[r²SCAN] AuGa2 (Fm-3m), (110) surface: work function = 4.41 eV